Calculated properties

[PBEsol on r2SCAN geometries] bare (100) face of Si with tilted dimers in p(2×2) periodicity, one impact of a neutral 25 eV Ne atom, incident along the normal, aimed at a point 0.1 Å from the highest Si atom, on a line that passes 0.10 Å from Si at the top and 1.82 Å from Si 1.4 Å below the top, slab at 0 K, at the moment of the greatest force on the projectile (remark: not checked against measurements; one trajectory, not a mean): potential energy referenced to the undisturbed surface and a distant projectile = 13.79 eV
[r2SCAN+rVV10 on r2SCAN geometries] bare monoclinic HfO2(-111) slab, one impact of a neutral 50 eV Ne atom, incident along the normal, on a line that passes 0.80 Å from O 1.2 Å below the top and 1.59 Å from Hf 1.2 Å below the top, slab at 0 K, at the moment of the greatest force on the projectile (remark: not checked against measurements; one trajectory, not a mean): potential energy referenced to the undisturbed surface and a distant projectile = 17.56 eV
[RPBE on r2SCAN geometries] β-Si3N4(0001) surface with 6.0 NH2/nm² and 6.0 NH/nm², one impact of a neutral 50 eV Ar atom, incident along the normal, aimed at a point 0.1 Å from the highest Si atom, on a line that passes 0.52 Å from H 0.9 Å above the top and 0.98 Å from N at the top, slab at 0 K, at the moment of the greatest force on the projectile (remark: not checked against measurements; one trajectory, not a mean): potential energy referenced to the undisturbed surface and a distant projectile = 24.15 eV